{"compound": "CdCu2SiS4", "space_group": "#31", "method": "r2SCAN", "formation energy [eV per atom]": -0.64}
{"compound": "AgPt3Sc4", "space_group": "#166", "method": "r2SCAN", "formation energy [eV per atom]": -1.07}